Calculated properties

SnTiVN$_{4}$ in Cmc2$_{1}$, No. 36 by r2SCAN+SOC -> formation energy per atom -0.66 eV per atom
Cu$_{2}$CdSnTe$_{4}$ in Aem2, No. 39 by LDA (remark: doubtful: it includes the strain energy of another functional's geometry) -> formation energy per atom -0.09 eV per atom